DFT results

With DFT-r2SCAN, we obtain for the (01-15) surface of TiW3C4 (R3m) a surface energy σ of 3.40 J/m². Calculations on the (001) surface of BeB10C4 (C2) with DFT-r2SCAN (remark: may be polar) yield a surface energy σ of 2.37 J/m². Calculations on CePt4Ga (Cmmm) with DFT-r2SCAN (remark: the magnetic order is undecided) yield a net magnetic moment μ of 0.15 Bohr magnetons per atom. With r2SCAN+rVV10, we obtain for Li2MgSnSe4 (P2/m) a cell volume per atom of 20.7 Å^3/atom. With DFT-r2SCAN, we obtain for K3CuS2 (I4132) a net magnetic moment μ of 0.00 Bohr magnetons per atom. With DFT-r2SCAN, we obtain for CaCoB2 (Pnma) a mass density of 4.35 g/cm³, a ΔE vs. competing phases of 156 meV atom⁻¹, an E_coh of 5.01 eV per atom and a Fermi-level density of states of 0.05 per eV per atom. With an estimate of Ce³⁺'s light (r2SCAN+U ΔSCF and a learned potential's force constants, scaled to measurement), we obtain for CaMg7O8 (Fm-3m) an estimated photon energy of 5d → 4f emission from trivalent cerium of 2.58 eV. Calculations on KLiZnGeP4 (I-4) with DFT-r2SCAN yield a formation energy of -0.43 eV per atom. Calculations on SiS2 (I-42d) with DFT-HSE06 yield a calculated Eg^dir of 4.01 eV, a mass density of 1.14 g/cm³ and a ΔE vs. competing phases of 20 meV atom⁻¹. In experiments on SiS2 (Ibam), the density is 2020 kg/m³ (298 K). With DFT-r2SCAN, we obtain for Hf2Re (Cmcm) a mass density of 15.72 g/cm³, a ΔE vs. competing phases of -2 meV atom⁻¹, an E_coh of 7.02 eV per atom and a Fermi-level density of states of 0.63 per eV per atom. With r2SCAN+rVV10, we obtain for Nb5Se4 (I4/m) a bulk modulus of 128 GPa. Calculations on LiNi3W4O16 (P-1) with r2SCAN+U yield a shear modulus G of 56 GPa and a Young's modulus (Y) of 149 GPa.